1. monoclinic hafnia [P21/c, No. 14], sulfur–tungsten defect pair (SO–WHf): HSE06 (remark: some electrons of S_O–W_Hf(-3) may be the host's own; some electrons of W_Hf(-3) may be the host's own; a level of S_O–W_Hf may be missing) binding energy (positive if they attract) (S_O(0) + W_Hf(-3) → S_O–W_Hf(-3)) 1.42 eV